## gaseous CClI3, name: chlorotriiodomethane
G0W0@ωB97X-D3(BJ)//ωB97X-D3(BJ) results
remark: not checked against measurements
IE of occupied level 9, numbered from the top with degenerate levels merged: 21.8 eV
IE of occupied level 10, numbered from the top with degenerate levels merged: 23.6 eV
IE of occupied level 11, numbered from the top with degenerate levels merged: 27.3 eV